Computed values

ordered Ge0.5Si0.5C (space group R3m)
functional: DFT (PBEsol)
V/N: 11.7 Å³ per atom

HfTiN2 (space group Pmmn), -3% biaxial strain in the (001) plane
functional: DFT (PBE)
V/N: 10.4 Å³ per atom